Task: estimate the r2SCAN meta-GGA result for PtCo₄ (Imma).
Answer: DOS at the Fermi level (SOC included) 0.65 per eV per atom and cohesion energy calculated with SO coupling 4.77 eV per atom

Task: estimate the r2SCAN+rVV10 result for Sr2GaBi4 (I4/mmm).
Answer: DOS at the Fermi level (SOC included) 0.39 per eV per atom